Task: estimate the GGA-PBE result for rutile-type ZrO2 (-1.5% biaxial strain in the (001) plane).
Answer: calculated band gap 3.6 eV
In the lab, unstrained ZrO2 (phase not stated) shows a band gap of 5.8 eV.

Task: estimate the r2SCAN+D4 result for Al2TeSe (P-6m2).
Answer: calculated band gap 1.3 eV

Q: What does WC give for Hf2Si2PI (P4mm) (+2% uniaxial strain along [001])?
A: The calculated band gap is 0.0 eV.

Task: estimate the PBE0 result for KScTi2O6 (I-42m).
Answer: calculated band gap 4.3 eV

Q: What does r²SCAN give for W2Se3Te (P3m1)?
A: The calculated band gap is 0.9 eV.

Q: What does GW (G₀W₀@PBE) give for KSrHfBiO6 (F-43m)?
A: The calculated band gap is 3.2 eV.

Q: What does PBE+D3(BJ) give for AgCuF2 (P4/mmm)?
A: The calculated band gap is 0.0 eV.

Task: estimate the GW (G₀W₀@PBE) result for Hf3TiS8 (P-4m2).
Answer: calculated band gap 1.1 eV

Task: estimate the GGA-PBEsol result for CaO2 (I4/mmm).
Answer: calculated band gap 2.9 eV

Q: What does SCAN give for In3NPAs (Imm2)?
A: The calculated band gap is 0.0 eV.

Task: estimate the GGA-PBEsol result for InAl2As2Bi (P3m1) (on the lattice of InAl2As2Sb).
Answer: calculated band gap 0.0 eV

Q: What does HSE06@PBE give for a two-dimensional (2D) nanosheet of W3Se5S?
A: The calculated band gap is 2.2 eV.

Task: estimate the LAK result for anti-CdI2-type Ag2O (+3% biaxial strain in the (0001) plane).
Answer: calculated band gap 0.0 eV
Experiment gives unstrained Ag2O (Pn-3m) a band gap of 1.2 eV (approximate value).

Q: What does GGA-PBE give for cubic CsPbBr3 (Pm-3m)?
A: The calculated band gap is 1.7 eV.

Q: What does GGA-PBE give for SiC (P3m1)?
A: The calculated band gap is 0.6 eV.
Measurements on SiC (4H, P63mc) find a band gap of 3.2 eV (indirect).

Task: estimate the PBE0@PBE result for β-SiBr4 (at 1.5 GPa).
Answer: calculated band gap 6.1 eV

Task: estimate the HSE06@PBE result for W2Mo2S5Se3 (P3m1).
Answer: calculated band gap 1.0 eV

Task: estimate the GFN1-xTB (tight binding) result for rutile (TiO2) (+3.6% biaxial strain in the (001) plane).
Answer: calculated band gap 1.6 eV
Measurements on unstrained TiO2 (rutile, P42/mnm) find a band gap of 3.03 eV.

Task: estimate the GGA-PBEsol result for FeCo4 (I4/mmm).
Answer: calculated band gap 0.0 eV

Q: What does HSE give for Al2AsP (P3m1)?
A: The calculated band gap is 2.4 eV.

Q: What does GGA-PBEsol give for a two-dimensional (2D) nanosheet of MnCdCl4?
A: The calculated band gap is 1.9 eV.

Task: estimate the DFT-LDA result for a two-dimensional (2D) nanosheet of AlN.
Answer: calculated band gap 3.0 eV

Q: What does rSCAN give for Al5P2As3 (Imm2)?
A: The calculated band gap is 1.7 eV.

Task: estimate the r²SCAN result for RhIr2 (P-3m1) (on the lattice of RhCo2).
Answer: calculated band gap 0.0 eV

Task: estimate the DFT-LDA result for GaAlNBi (Pmm2).
Answer: calculated band gap 0.0 eV

Q: What does PBEsol+D3 give for MgSiO3 (R32) (+2.4% uniaxial strain along [1-100])?
A: The calculated band gap is 4.5 eV.
When unstrained MgSiO3 (enstatite, Pbca) is measured, the band gap is 8.8 eV (300 K, normal-incidence specular reflectance).

Q: What does GW (G₀W₀@PBE) give for SrTiO3 (R3m)?
A: The calculated band gap is 3.7 eV.
In the lab, SrTiO3 (cubic perovskite, Pm-3m) shows a band gap of 3.25 eV.

Task: estimate the PBE0 result for AgP2 (P21/c) (+4.5% shear strain between [001] and [010]).
Answer: calculated band gap 1.9 eV

Q: What does HSE06@PBE give for LiYHf2O6 (P4/mmm)?
A: The calculated band gap is 4.5 eV.

Task: estimate the PBE+D3(BJ) result for zinc-blende GaAs (F-43m).
Answer: calculated band gap 0.4 eV
As measured, GaAs (F-43m) has a band gap of 1.35 eV (cubic).

Q: What does PBE+D3(BJ) give for GeSi5C5Sn (Pm) (-2% biaxial strain in the (001) plane)?
A: The calculated band gap is 0.0 eV.

Q: What does HSE give for InAlPSb (P3m1)?
A: The calculated band gap is 0.0 eV.